Calculated properties

Within GGA-PBE, a (110) slab of NbTiSi<sub>4</sub> (space group F222) (4.1 Å slab) is found to have a work function of 3.88 eV.
An ultrathin sheet of CeTe<sub>3</sub> (space group Cmcm) (2L) was studied in PBE+D3(BJ), where its work function equals 4.58 eV.
A (110) slab of Sn<sub>2</sub>Cd<sub>2</sub>Ni<sub>3</sub> (space group C2/m) (11.6 Å slab) was studied in GGA-PBE, where its work function equals 4.32 eV.
An ultrathin sheet of MoWTe<sub>4</sub> (space group Pmn2<sub>1</sub>) (1-layer-thick film) was studied in DFT-LDA, where its work function equals 4.69 eV.
Within GGA-PBE, the (101) surface of CoNiSi4 (space group P4/mmm) (6.2 Å film) is found to have a work function of 4.86 eV.
A (001) slab of B1 NbC (8.9 Å slab) was studied in optB88-vdW, where its work function equals 4.05 eV. In the lab, NbC (Fm-3m) shows a work function of 4.02 eV (298 K).
A slab model of the (001) surface of Cu (≈14-Å-thick layer) was studied in r²SCAN+rVV10, where its work function equals 4.65 eV.
Within GGA-PBE, a slab model of the (100) surface of ZnMg (~8 Å slab cut parallel to {11-20} of the hexagonal parent structure, with Al occupying the outermost Mg sites) is found to have a work function of 4.17 eV.
A (110) slab of α-Ta (9.3 Å slab) was studied in r²SCAN+rVV10, where its work function equals 5.01 eV. In the lab, the (110) surface of Ta (Im-3m) shows a work function of 4.75 eV (single crystal, (110) face, thermionic emission).
Within LDA+U, a (001) slab of CuBa<sub>2</sub>O<sub>3</sub> (space group Immm) (19.5 Å slab) is found to have a work function of 2.20 eV.
A (110) slab of AlNiReLu (space group F-43m) (8.9 Å slab) was studied in vdW-DF, where its work function equals 2.84 eV.
A (110) slab of NiMoSi (space group F-43m) (3.9 Å slab) was studied in BLYP, where its work function equals 3.99 eV.
Within rev-vdW-DF2, the (100) surface of NbAs (space group I41md) (5.2 Å film) is found to have a work function of 4.78 eV.
Within GGA-PBE, a (10-10) slab of CoGe<sub>2</sub> (space group P-3m1) (5.3 Å slab) is found to have a work function of 4.55 eV.
Within GGA-PBEsol, a (10-10) slab of anti-NiAs-type NbN (5.2 Å slab) is found to have a work function of 3.51 eV. Experiment gives NbN (phase not stated) a work function of 3.92 eV.
Within DFT-LDA, a (10-10) slab of Pd<sub>3</sub>Ir (space group P-3m1) (9.4 Å slab) is found to have a work function of 5.64 eV.